DFT results

With r2SCAN meta-GGA, we obtain for Mg2Pt3O8 (R-3m) a bulk modulus of 145 GPa.
Calculations on NaSr2Ta3O9 (P-3m1) with r2SCAN meta-GGA yield a shear modulus of 102 GPa and a Young's modulus of 262 GPa.